DFT results

Q: What does r²SCAN+U give for monoclinic double perovskite strontium cobalt tungstate?
A: The u_rms(Sr) along a at 298 K is 0.086 angstrom, the u_rms(Sr) along b at 298 K is 0.090 angstrom, the r.m.s. amplitude of thermal vibration of Sr along the c-axis at T = 298 K is 0.088 angstrom, the u_rms(Co) along a at 298 K is 0.067 angstrom, the u_rms(Co) along b at 298 K is 0.068 angstrom and the r.m.s. amplitude of thermal vibration of Co along the c-axis at T = 298 K is 0.070 angstrom.

Q: What does r²SCAN+rVV10 and r²SCAN give for Ba2MgP2 [Cmc21]?
A: The position of the strongest Raman peak is 89 cm⁻¹, the percent area of the most intense Raman band is 35, the Raman efficiency of the strongest peak is 1100 ×10⁻⁹ per cm per sr, the Raman efficiency summed over all modes is 3200 ×10⁻⁹ per cm per sr and the mean optical dielectric constant is 7.56.

Q: What does r²SCAN + SOC give for electrons in the conduction band of CdC2O4·3H2O [P-1] (remark: The electrons are so heavy that they may hop rather than move in bands, which the calculation assumes)?
A: The Seebeck coefficient α for a doping density of 1e+18/cm³ at 900 K is -805 μV/K, the Seebeck coefficient α for a doping density of 1e+19/cm³ at 900 K is -607 μV/K, the Seebeck coefficient α for a doping density of 1e+20/cm³ at 900 K is -408 μV/K and the Seebeck coefficient α for a doping density of 1e+21/cm³ at 900 K is -206 μV/K.

Task: estimate the r²SCAN + SOC result for electrons in the conduction band of caesium lead fluoride [R3c].
Answer: Seebeck coefficient α for a doping density of 1e+18/cm³ at 300 K -471 μV/K, Seebeck coefficient α for a doping density of 1e+19/cm³ at 300 K -274 μV/K, Seebeck coefficient α for a doping density of 1e+20/cm³ at 300 K -92 μV/K and Seebeck coefficient α for a doping density of 1e+21/cm³ at 300 K -21 μV/K

Task: estimate the r²SCAN result for CaCo2As2 [I4/mmm].
Answer: frequency of the highest phonon mode 280 cm⁻¹, mean vibrational frequency 187 cm⁻¹, equivalent Debye temperature for the first phonon frequency moment 358 K, maximum phonon gap 0 cm⁻¹, zero-point energy correction 34.7 meV atom⁻¹ and specific heat capacity at constant volume c_V (T = 298 K) 0.376 J/g·K

Q: What does r²SCAN+rVV10 give for α-V2O5 [Pmmn] (at 600 K)?
A: The lattice contribution to the thermal conductivity parallel to a is 5.4 W/(m K), the lattice thermal conductivity along [010] is 3.4 W/(m K) and the lattice thermal conductivity along the c axis is 2.1 W/(m K).

Q: What does r²SCAN+U give for ilmenite-type MnVO3 [P-1] (remark: without LO-TO splitting)?
A: The highest Γ-point phonon frequency is 673 cm⁻¹.

Task: estimate the r²SCAN+rVV10 result for Hg3BeSe4 [I-42m].
Answer: mean vibrational frequency 152 cm⁻¹, equivalent Debye temperature for the first phonon frequency moment 291 K, maximum phonon gap 240 cm⁻¹, zero-point energy correction 28.2 meV atom⁻¹ and specific heat capacity at constant volume c_V (T = 298 K) 0.201 J/g·K